Compound; Case; Functional; d(W–O) at the TS (bond formed) [Å]; d(H–O) at the TS (bond formed) [Å]; d(H–F) at the TS (bond formed) [Å]; TS bond length of the shorter of the two O–H bonds that are cleaved [Å]; TS bond length of the longer of the two O–H bonds that are cleaved [Å]; R(W-F) in the transition-state geometry, bond broken [Å]
α-cristobalite SiO2(101) with 4.9 single silanols per nm²; "reaction O-WF5* + H2O2 → O-WF4(OOH)* + HF (co-reactant's ligand exchange; following O-H* + WF6 → O-WF5* + HF; the grafted W is bonded to one O of the surface), 1.63 nm² cell"; r2SCAN+rVV10; 2.02; 0.99; 1.19; 1.14; 1.78; 2.16